Calculated properties

compound; system; method; remark; result
α-cristobalite SiO₂(101) surface with 4.9 single silanol groups per nm²; band of the antisymmetric Si-H stretch of SiH2 bonded to I and O (one mode per cell) at the reacting site before the step O-SiH2I* + H2O → O-SiH2(OH)* + HI (earlier: SiH2I2 binds at O-H and loses I as HI), computational cell 1.6 nm² in area; GGA-PBEsol; such values missed their lab check in r2SCAN+rVV10; vibrational frequency in the harmonic approximation 2203 cm^-1
Si(111) slab with a single H atom adsorbed on every top-layer atom; "band of the antisymmetric deformation of CH3 bonded to N (the higher in wavenumber of 2 such; 3 modes per cell) at the reacting site after the step Si-H* + Hf(NEtMe)4 → Si-Hf(NEtMe)3* + HNEtMe, computational cell 1.2 nm² in area"; rev-vdW-DF2; the product may have lower forms; intensity-weighted mean harmonic frequency 1456 cm^-1